r2SCAN+rVV10 predicts that In7Pd3 (space group Im-3m, #229) has a work of adhesion to Al(111) (r2SCAN+rVV10) of 1.60 J/m2. r2SCAN+rVV10 predicts that DyNiAl2 (space group Cmcm) (partner: Al(111)) has a work of adhesion to Al(111) (r2SCAN+rVV10) of 2.50 J/m2, a W_ad/W_coh with Al(111) (r²SCAN+rVV10) of 1.14 and an interface energy with Al(111) (r2SCAN+rVV10) of 0.39 J/m2. r2SCAN+rVV10 predicts that NiTaB (space group Pnma, #62) (partner: Al(111)) has a work of adhesion to Al(111) (r2SCAN+rVV10) of 4.01 J/m2, a W_ad/W_coh with Al(111) (r²SCAN+rVV10) of 1.83 and an interface energy with Al(111) (r2SCAN+rVV10) of 0.92 J/m2. r2SCAN+rVV10 predicts that Al6ZnNi3 (space group P-3m1, #164) (partner: Al(111)) has a work of adhesion to Al(111) (r2SCAN+rVV10) of 2.27 J/m2 and a W_ad/W_coh with Al(111) (r²SCAN+rVV10) of 1.03.